When a tetragonal ScCuGa5(102) slab (#123) is calculated with r2SCAN meta-GGA, the surface energy per unit area is 0.89 J m-2.